Relaxed structures from a DFT study of interstitial Mg at the threading edge (a-type) dislocation in AlN (P63mc)

They can include metastable forms and reference structures, such as a clean host or a free molecule. Learned potentials proposed many of the starting structures, and made any amorphous part.

The defect in the perfect supercell (Al336MgN336, charge +1, net moment 1 μB), relaxed in r2SCAN:
673
Lattice="17.088 -18.8346 0 20.1949 18.8346 0 0 0 9.9566" pbc="T T T"
Al 15.534 -16.195 1.377
N 35.729 -1.108 1.824
N 17.113 -16.932 1.888
N 15.535 -14.427 1.947
N 18.714 -14.296 1.892
N 21.78 -14.336 1.884
N 13.981 -11.673 1.891
N 17.088 -11.673 1.891
N 23.316 -11.65 1.883
N 10.849 -11.634 1.886
N 20.22 -11.634 1.886
N 9.311 -8.957 1.883
N 12.427 -8.969 1.886
N 15.535 -8.972 1.885
N 18.643 -8.969 1.885
N 21.759 -8.957 1.883
N 24.862 -8.963 1.881
N 7.764 -6.273 1.882
N 10.873 -6.277 1.883
N 13.982 -6.279 1.883
N 17.088 -6.279 1.883
N 20.196 -6.277 1.882
N 23.306 -6.273 1.881
N 26.411 -6.275 1.881
N 29.515 -6.28 1.881
N 6.213 -3.584 1.881
N 9.321 -3.586 1.881
N 12.428 -3.588 1.881
N 15.535 -3.588 1.881
N 18.641 -3.588 1.881
N 21.749 -3.587 1.881
N 24.857 -3.585 1.881
N 27.963 -3.586 1.881
N 31.068 -3.589 1.882
N 1.539 -0.888 1.89
N 4.658 -0.894 1.883
N 7.767 -0.896 1.882
N 10.875 -0.897 1.881
N 13.982 -0.898 1.881
N 17.088 -0.899 1.88
N 20.194 -0.898 1.88
N 23.302 -0.897 1.881
N 26.409 -0.896 1.881
N 29.518 -0.895 1.882
N 32.637 -0.889 1.889
N 3.11 1.805 1.89
N 6.218 1.797 1.884
N 9.324 1.794 1.882
N 12.43 1.792 1.88
N 15.535 1.791 1.88
N 18.641 1.791 1.88
N 21.746 1.792 1.88
N 24.852 1.793 1.881
N 27.958 1.797 1.884
N 31.067 1.805 1.89
N 34.152 1.902 1.888
N 7.781 4.488 1.882
N 10.88 4.484 1.881
N 13.983 4.481 1.88
N 17.088 4.481 1.879
N 20.192 4.481 1.88
N 23.296 4.483 1.88
N 26.395 4.487 1.882
N 29.485 4.498 1.884
N 32.551 4.539 1.892
N 9.328 7.178 1.881
N 12.43 7.172 1.88
N 15.535 7.169 1.879
N 18.64 7.169 1.879
N 21.745 7.17 1.88
N 24.849 7.174 1.881
N 27.949 7.183 1.883
N 10.877 9.866 1.881
N 13.979 9.857 1.88
N 17.086 9.855 1.88
N 20.194 9.855 1.88
N 23.301 9.858 1.88
N 26.403 9.869 1.882
N 15.526 12.535 1.88
N 18.641 12.534 1.88
N 21.755 12.536 1.88
N 24.854 12.557 1.881
N 17.067 15.189 1.882
N 20.215 15.189 1.882
N 23.302 15.247 1.882
Al 20.254 -15.235 2.478
Al 12.389 -12.506 2.482
Al 15.535 -12.546 2.484
Al 18.681 -12.505 2.482
Al 21.772 -12.541 2.476
Al 13.98 -9.857 2.476
Al 17.09 -9.856 2.476
Al 23.313 -9.856 2.473
Al 26.414 -9.863 2.471
Al 10.859 -9.843 2.476
Al 20.211 -9.842 2.476
Al 9.315 -7.164 2.473
Al 12.427 -7.168 2.473
Al 15.535 -7.169 2.473
Al 18.643 -7.168 2.473
Al 21.755 -7.164 2.472
Al 24.859 -7.17 2.471
Al 27.962 -7.176 2.47
Al 4.663 -4.486 2.471
Al 7.767 -4.48 2.471
Al 10.875 -4.481 2.471
Al 13.982 -4.481 2.471
Al 17.089 -4.481 2.471
Al 20.196 -4.48 2.471
Al 23.303 -4.48 2.471
Al 26.408 -4.483 2.47
Al 29.512 -4.488 2.47
Al 34.17 -1.866 2.462
Al 3.108 -1.796 2.472
Al 6.216 -1.793 2.471
Al 9.323 -1.793 2.471
Al 12.429 -1.793 2.47
Al 15.535 -1.793 2.47
Al 18.641 -1.793 2.47
Al 21.747 -1.793 2.47
Al 24.854 -1.793 2.47
Al 27.96 -1.795 2.471
Al 31.067 -1.797 2.471
Al 1.563 0.902 2.474
Al 4.672 0.895 2.474
Al 7.775 0.896 2.472
Al 10.879 0.896 2.471
Al 13.983 0.896 2.47
Al 17.088 0.896 2.47
Al 20.193 0.895 2.47
Al 23.297 0.896 2.47
Al 26.401 0.895 2.472
Al 29.504 0.894 2.474
Al 32.613 0.901 2.474
Al 6.24 3.59 2.474
Al 9.333 3.587 2.471
Al 12.433 3.585 2.47
Al 15.536 3.584 2.469
Al 18.64 3.584 2.469
Al 21.743 3.585 2.47
Al 24.843 3.586 2.471
Al 27.937 3.589 2.474
Al 31.01 3.599 2.478
Al 7.781 6.282 2.472
Al 10.88 6.277 2.47
Al 13.983 6.274 2.47
Al 17.087 6.273 2.469
Al 20.192 6.273 2.469
Al 23.296 6.275 2.47
Al 26.397 6.28 2.472
Al 29.493 6.292 2.476
Al 12.428 8.963 2.47
Al 15.533 8.961 2.469
Al 18.64 8.96 2.469
Al 21.747 8.962 2.47
Al 24.852 8.966 2.471
Al 27.953 8.977 2.473
Al 13.974 11.646 2.47
Al 17.084 11.645 2.469
Al 20.196 11.645 2.47
Al 23.306 11.648 2.471
Al 26.406 11.662 2.471
Al 15.518 14.319 2.473
Al 18.641 14.322 2.468
Al 21.764 14.32 2.474
Al 20.2 16.969 2.462
Al 13.78 -15.148 2.637
Al 17.289 -15.148 2.637
Mg 35.729 0.615 2.693
N 20.212 -15.238 4.375
N 15.535 -12.558 4.378
N 12.415 -12.539 4.378
N 18.654 -12.539 4.378
N 21.757 -12.549 4.376
N 10.869 -9.854 4.375
N 13.98 -9.863 4.374
N 17.089 -9.863 4.374
N 20.201 -9.853 4.375
N 23.306 -9.86 4.372
N 26.411 -9.865 4.37
N 9.319 -7.168 4.372
N 12.427 -7.172 4.372
N 15.535 -7.174 4.373
N 18.642 -7.172 4.372
N 21.751 -7.168 4.371
N 24.857 -7.172 4.37
N 27.962 -7.176 4.37
N 4.662 -4.484 4.37
N 7.767 -4.481 4.371
N 10.874 -4.482 4.371
N 13.981 -4.484 4.371
N 17.088 -4.484 4.371
N 20.195 -4.482 4.37
N 23.303 -4.481 4.37
N 26.409 -4.483 4.37
N 29.513 -4.486 4.37
N 3.107 -1.793 4.37
N 6.214 -1.792 4.371
N 9.322 -1.793 4.37
N 12.428 -1.794 4.37
N 15.535 -1.795 4.37
N 18.641 -1.794 4.37
N 21.748 -1.793 4.37
N 24.855 -1.793 4.37
N 27.962 -1.793 4.371
N 31.069 -1.794 4.37
N 34.177 -1.806 4.373
N 1.547 0.908 4.375
N 4.664 0.899 4.372
N 7.771 0.897 4.371
N 10.877 0.896 4.37
N 13.982 0.895 4.369
N 17.088 0.895 4.369
N 20.193 0.895 4.369
N 23.299 0.896 4.37
N 26.405 0.897 4.371
N 29.512 0.898 4.372
N 32.629 0.907 4.375
N 6.225 3.589 4.373
N 9.327 3.587 4.371
N 12.431 3.585 4.369
N 15.535 3.584 4.369
N 18.64 3.584 4.369
N 21.745 3.585 4.369
N 24.849 3.586 4.37
N 27.952 3.588 4.373
N 31.053 3.596 4.375
N 7.773 6.28 4.372
N 10.877 6.276 4.37
N 13.982 6.275 4.369
N 17.087 6.274 4.369
N 20.193 6.274 4.369
N 23.299 6.276 4.37
N 26.404 6.279 4.372
N 29.508 6.285 4.376
N 12.427 8.965 4.369
N 15.533 8.964 4.369
N 18.641 8.963 4.369
N 21.748 8.964 4.37
N 24.855 8.967 4.37
N 27.959 8.973 4.372
N 13.977 11.652 4.37
N 17.086 11.652 4.369
N 20.196 11.652 4.37
N 23.305 11.654 4.37
N 26.408 11.661 4.371
N 15.526 14.339 4.372
N 18.641 14.339 4.369
N 21.756 14.339 4.373
N 20.194 17.029 4.373
N 13.949 -15.226 4.467
N 17.12 -15.226 4.467
N 35.73 0.883 4.634
Al 17.104 -17.05 5.036
Al 15.535 -14.329 5.002
Al 18.702 -14.312 5.006
Al 21.775 -14.341 4.968
Al 23.316 -11.651 4.963
Al 10.853 -11.639 4.969
Al 13.972 -11.646 4.967
Al 17.098 -11.646 4.967
Al 20.216 -11.638 4.969
Al 9.311 -8.958 4.963
Al 12.423 -8.959 4.964
Al 15.535 -8.961 4.964
Al 18.647 -8.959 4.963
Al 21.759 -8.957 4.963
Al 24.863 -8.964 4.961
Al 7.764 -6.273 4.961
Al 10.872 -6.272 4.961
Al 13.981 -6.273 4.962
Al 17.089 -6.273 4.961
Al 20.198 -6.272 4.961
Al 23.306 -6.272 4.96
Al 26.411 -6.276 4.96
Al 29.515 -6.282 4.959
Al 6.214 -3.587 4.96
Al 9.321 -3.585 4.96
Al 12.428 -3.585 4.96
Al 15.535 -3.585 4.96
Al 18.642 -3.585 4.96
Al 21.749 -3.585 4.96
Al 24.856 -3.586 4.96
Al 27.961 -3.589 4.96
Al 31.066 -3.594 4.96
Al 35.729 -0.952 5.035
Al 1.552 -0.907 4.955
Al 4.663 -0.898 4.961
Al 7.771 -0.897 4.96
Al 10.877 -0.897 4.96
Al 13.982 -0.897 4.959
Al 17.088 -0.897 4.959
Al 20.194 -0.897 4.959
Al 23.3 -0.897 4.959
Al 26.406 -0.898 4.96
Al 29.512 -0.9 4.961
Al 32.623 -0.908 4.955
Al 3.121 1.798 4.961
Al 6.224 1.795 4.962
Al 9.328 1.794 4.96
Al 12.431 1.793 4.959
Al 15.536 1.792 4.959
Al 18.64 1.792 4.959
Al 21.745 1.792 4.959
Al 24.849 1.793 4.96
Al 27.952 1.794 4.962
Al 31.055 1.797 4.961
Al 34.16 1.784 5.036
Al 7.782 4.488 4.962
Al 10.881 4.484 4.96
Al 13.984 4.482 4.959
Al 17.088 4.481 4.958
Al 20.191 4.481 4.959
Al 23.294 4.483 4.96
Al 26.395 4.486 4.962
Al 29.49 4.493 4.968
Al 32.562 4.522 5.006
Al 9.329 7.177 4.96
Al 12.431 7.172 4.959
Al 15.535 7.17 4.959
Al 18.64 7.17 4.958
Al 21.744 7.171 4.959
Al 24.848 7.175 4.96
Al 27.948 7.182 4.963
Al 10.877 9.865 4.959
Al 13.98 9.859 4.959
Al 17.087 9.857 4.959
Al 20.193 9.858 4.959
Al 23.3 9.86 4.96
Al 26.402 9.869 4.961
Al 15.531 12.543 4.96
Al 18.64 12.543 4.959
Al 21.75 12.544 4.961
Al 24.854 12.555 4.96
Al 17.083 15.225 4.959
Al 20.198 15.225 4.96
Al 23.304 15.242 4.96
N 17.12 -17.031 6.931
N 15.535 -14.335 6.891
N 18.684 -14.32 6.874
N 21.766 -14.342 6.866
N 13.974 -11.652 6.866
N 17.096 -11.652 6.866
N 23.312 -11.653 6.862
N 10.86 -11.645 6.866
N 20.209 -11.645 6.866
N 9.313 -8.961 6.862
N 12.425 -8.964 6.863
N 15.535 -8.967 6.864
N 18.645 -8.964 6.863
N 21.756 -8.96 6.861
N 24.861 -8.965 6.86
N 7.764 -6.274 6.86
N 10.873 -6.275 6.861
N 13.981 -6.277 6.861
N 17.088 -6.277 6.861
N 20.197 -6.275 6.86
N 23.306 -6.274 6.86
N 26.411 -6.276 6.859
N 29.516 -6.28 6.859
N 6.213 -3.586 6.86
N 9.32 -3.586 6.86
N 12.428 -3.587 6.86
N 15.535 -3.588 6.86
N 18.642 -3.588 6.859
N 21.749 -3.586 6.859
N 24.857 -3.586 6.859
N 27.962 -3.587 6.859
N 31.067 -3.592 6.859
N 35.729 -0.954 6.906
N 1.557 -0.903 6.855
N 4.662 -0.895 6.862
N 7.769 -0.896 6.86
N 10.875 -0.897 6.859
N 13.982 -0.898 6.859
N 17.088 -0.898 6.859
N 20.194 -0.898 6.859
N 23.301 -0.897 6.859
N 26.408 -0.896 6.86
N 29.514 -0.896 6.861
N 32.619 -0.904 6.855
N 3.123 1.802 6.86
N 6.222 1.797 6.861
N 9.325 1.794 6.86
N 12.43 1.792 6.859
N 15.535 1.792 6.858
N 18.641 1.792 6.858
N 21.746 1.792 6.858
N 24.851 1.794 6.859
N 27.954 1.796 6.861
N 31.053 1.801 6.86
N 34.144 1.803 6.931
N 7.778 4.488 6.861
N 10.879 4.484 6.859
N 13.983 4.482 6.858
N 17.088 4.481 6.858
N 20.192 4.481 6.858
N 23.297 4.483 6.859
N 26.399 4.486 6.861
N 29.499 4.491 6.866
N 32.58 4.514 6.874
N 9.327 7.177 6.86
N 12.43 7.173 6.858
N 15.535 7.171 6.858
N 18.64 7.17 6.858
N 21.745 7.172 6.858
N 24.85 7.175 6.86
N 27.953 7.181 6.862
N 10.877 9.866 6.859
N 13.981 9.86 6.858
N 17.087 9.858 6.858
N 20.194 9.859 6.858
N 23.3 9.861 6.859
N 26.404 9.868 6.86
N 15.531 12.545 6.858
N 18.641 12.545 6.859
N 21.75 12.545 6.859
N 24.854 12.556 6.859
N 17.082 15.227 6.857
N 20.2 15.227 6.858
N 23.303 15.244 6.86
Al 13.94 -15.215 7.417
Al 17.129 -15.214 7.417
Al 15.535 -12.521 7.446
Al 26.414 -9.864 7.449
Al 24.859 -7.171 7.449
Al 27.963 -7.176 7.448
Al 4.663 -4.488 7.449
Al 7.767 -4.481 7.449
Al 10.874 -4.48 7.45
Al 13.982 -4.48 7.45
Al 17.089 -4.48 7.449
Al 20.196 -4.48 7.449
Al 23.303 -4.48 7.449
Al 26.408 -4.484 7.449
Al 29.512 -4.49 7.449
Al 6.219 -1.795 7.45
Al 9.324 -1.793 7.449
Al 12.429 -1.793 7.449
Al 15.535 -1.793 7.449
Al 18.641 -1.793 7.448
Al 21.747 -1.793 7.448
Al 24.853 -1.793 7.449
Al 27.957 -1.796 7.449
Al 31.061 -1.804 7.45
Al 1.596 0.878 7.445
Al 7.777 0.896 7.45
Al 10.88 0.896 7.449
Al 13.983 0.896 7.448
Al 17.088 0.896 7.448
Al 20.193 0.896 7.448
Al 23.297 0.896 7.449
Al 26.399 0.895 7.45
Al 32.58 0.877 7.445
Al 35.729 0.86 7.395
Al 9.331 3.587 7.449
Al 12.433 3.586 7.448
Al 15.536 3.585 7.448
Al 18.64 3.585 7.448
Al 21.743 3.585 7.448
Al 24.845 3.586 7.449
Al 10.88 6.277 7.449
Al 13.983 6.275 7.448
Al 17.087 6.274 7.447
Al 20.192 6.274 7.448
Al 23.296 6.276 7.449
Al 12.428 8.965 7.448
Al 15.534 8.962 7.448
Al 18.64 8.962 7.448
Al 21.746 8.963 7.448
Al 24.851 8.967 7.449
Al 17.086 11.649 7.448
Al 20.195 11.649 7.448
Al 13.978 11.65 7.448
Al 23.303 11.652 7.449
Al 26.407 11.661 7.449
Al 15.527 14.333 7.448
Al 18.641 14.335 7.449
Al 21.754 14.334 7.448
Al 20.226 -15.242 7.463
Al 12.407 -12.529 7.464
Al 18.663 -12.528 7.464
Al 21.765 -12.546 7.454
Al 13.977 -9.85 7.455
Al 17.093 -9.85 7.455
Al 23.311 -9.858 7.451
Al 10.864 -9.849 7.453
Al 20.206 -9.848 7.453
Al 9.316 -7.166 7.45
Al 12.425 -7.166 7.451
Al 15.535 -7.167 7.451
Al 18.645 -7.166 7.451
Al 21.754 -7.165 7.45
Al 3.115 -1.803 7.45
Al 34.159 -1.827 7.462
Al 4.678 0.896 7.451
Al 29.498 0.894 7.451
Al 6.233 3.59 7.452
Al 27.944 3.588 7.452
Al 31.038 3.592 7.463
Al 7.778 6.282 7.45
Al 26.399 6.28 7.45
Al 29.5 6.288 7.454
Al 27.954 8.975 7.451
Al 20.212 17.009 7.462
N 13.911 -15.191 9.295
N 17.158 -15.191 9.295
N 26.411 -9.865 9.348
N 9.318 -7.167 9.35
N 21.752 -7.167 9.349
N 24.857 -7.172 9.348
N 27.961 -7.176 9.348
N 4.664 -4.487 9.349
N 7.768 -4.481 9.349
N 10.875 -4.482 9.349
N 13.982 -4.483 9.349
N 17.088 -4.483 9.349
N 20.195 -4.482 9.349
N 23.303 -4.481 9.348
N 26.408 -4.483 9.348
N 29.512 -4.488 9.348
N 6.217 -1.793 9.349
N 9.323 -1.793 9.349
N 12.429 -1.794 9.348
N 15.535 -1.794 9.348
N 18.641 -1.794 9.348
N 21.747 -1.793 9.348
N 24.854 -1.793 9.348
N 27.959 -1.794 9.349
N 34.151 -1.823 9.348
N 35.73 0.836 9.31
N 1.596 0.879 9.345
N 7.774 0.897 9.35
N 10.878 0.896 9.348
N 13.983 0.895 9.348
N 17.088 0.895 9.347
N 20.193 0.895 9.347
N 23.298 0.896 9.348
N 26.402 0.896 9.349
N 32.58 0.878 9.345
N 9.328 3.587 9.348
N 12.431 3.585 9.347
N 15.535 3.584 9.347
N 18.64 3.584 9.347
N 21.745 3.585 9.347
N 24.848 3.586 9.348
N 7.774 6.28 9.35
N 10.877 6.276 9.348
N 13.982 6.275 9.347
N 17.087 6.274 9.347
N 20.193 6.274 9.347
N 23.299 6.276 9.348
N 26.403 6.279 9.35
N 12.426 8.965 9.347
N 15.533 8.963 9.347
N 18.641 8.963 9.347
N 21.748 8.964 9.348
N 24.855 8.967 9.348
N 13.976 11.651 9.347
N 17.085 11.651 9.347
N 20.196 11.651 9.348
N 23.306 11.652 9.347
N 26.409 11.661 9.349
N 15.524 14.334 9.346
N 18.641 14.339 9.349
N 21.758 14.335 9.346
N 20.22 17.012 9.348
N 20.22 -15.242 9.362
N 12.411 -12.53 9.362
N 15.535 -12.53 9.353
N 18.658 -12.53 9.362
N 21.759 -12.548 9.354
N 10.867 -9.851 9.352
N 13.979 -9.859 9.356
N 17.091 -9.859 9.356
N 20.203 -9.851 9.351
N 23.307 -9.86 9.35
N 12.427 -7.17 9.351
N 15.535 -7.173 9.351
N 18.643 -7.17 9.351
N 3.114 -1.799 9.352
N 31.062 -1.8 9.352
N 4.673 0.898 9.352
N 29.503 0.897 9.352
N 6.229 3.589 9.351
N 27.948 3.588 9.35
N 31.044 3.592 9.362
N 29.506 6.286 9.353
N 27.958 8.974 9.35
Al 17.136 -17.043 9.746
Al 34.128 1.791 9.746
Al 15.535 -14.332 9.769
Al 18.689 -14.318 9.936
Al 21.779 -14.339 9.942
Al 23.318 -11.65 9.94
Al 10.85 -11.636 9.943
Al 13.968 -11.643 9.945
Al 17.102 -11.643 9.945
Al 20.219 -11.635 9.943
Al 9.31 -8.956 9.94
Al 12.421 -8.958 9.942
Al 15.535 -8.959 9.941
Al 18.649 -8.957 9.941
Al 21.76 -8.955 9.94
Al 24.863 -8.963 9.939
Al 7.764 -6.273 9.939
Al 10.872 -6.272 9.939
Al 13.981 -6.272 9.94
Al 17.089 -6.272 9.94
Al 20.198 -6.272 9.939
Al 23.307 -6.272 9.938
Al 26.411 -6.277 9.938
Al 29.514 -6.283 9.937
Al 6.215 -3.587 9.938
Al 9.322 -3.585 9.938
Al 12.428 -3.585 9.938
Al 15.535 -3.585 9.938
Al 18.642 -3.585 9.938
Al 21.749 -3.585 9.938
Al 24.855 -3.586 9.938
Al 27.96 -3.59 9.938
Al 31.065 -3.599 9.938
Al 35.729 -0.964 9.929
Al 1.56 -0.919 9.945
Al 4.668 -0.9 9.939
Al 7.772 -0.897 9.939
Al 10.877 -0.897 9.938
Al 13.983 -0.897 9.937
Al 17.088 -0.897 9.937
Al 20.194 -0.897 9.937
Al 23.299 -0.897 9.938
Al 26.404 -0.898 9.938
Al 29.508 -0.901 9.939
Al 32.615 -0.92 9.945
Al 3.136 1.797 9.946
Al 6.229 1.795 9.94
Al 9.329 1.794 9.938
Al 12.432 1.793 9.937
Al 15.536 1.792 9.937
Al 18.64 1.792 9.937
Al 21.744 1.792 9.937
Al 24.847 1.793 9.938
Al 27.947 1.794 9.94
Al 31.041 1.796 9.946
Al 7.784 4.488 9.939
Al 10.882 4.484 9.938
Al 13.984 4.482 9.937
Al 17.088 4.481 9.937
Al 20.191 4.481 9.937
Al 23.294 4.483 9.938
Al 26.393 4.486 9.939
Al 29.486 4.494 9.942
Al 32.576 4.516 9.936
Al 9.33 7.177 9.938
Al 12.431 7.172 9.937
Al 15.535 7.17 9.937
Al 18.64 7.169 9.937
Al 21.744 7.171 9.937
Al 24.847 7.175 9.938
Al 27.947 7.183 9.941
Al 10.877 9.865 9.938
Al 13.98 9.858 9.937
Al 17.087 9.856 9.937
Al 20.193 9.857 9.937
Al 23.3 9.86 9.938
Al 26.402 9.869 9.939
Al 15.529 12.54 9.937
Al 18.64 12.541 9.938
Al 21.752 12.541 9.938
Al 24.854 12.554 9.938
Al 17.078 15.217 9.942
Al 20.203 15.217 9.942
Al 23.305 15.237 9.938
